First-principles data

formula	space group	system	functional	remark	result
Mg2ScZrAu2Cu2	P-4m2	fixed Mg2ScZrAu2Ag2 cell	r2SCAN meta-GGA	-	phonon-limited resistivity at 300 K 37.0 μΩ cm
Cs2AuF	R-3m	-	r2SCAN meta-GGA	-	density 5.623 g/cm³; mean distance to the nearest neighbour 3.188 Å; lattice constant a 4.532 Å; lattice constant c 24.00 Å; mean distance from the Cs site to its 3 nearest neighbours 3.068 Å
CaV2O6	C2/m	+1% uniaxial strain along [001], other dimensions held	MACE-MPA-0 (machine-learned potential)	doubtful: it relaxed to a cell whose proportions differ from the given one's by over 8%	energy relative to the unstrained cell 0.496 meV/atom; uniaxial stress, positive in tension 0.977 GPa
D022 VPt3	-	+3% biaxial strain parallel to (100)	HSE06 hybrid DFT	-	lowest optical phonon at the zone centre (negative if imaginary) 94.91 cm⁻¹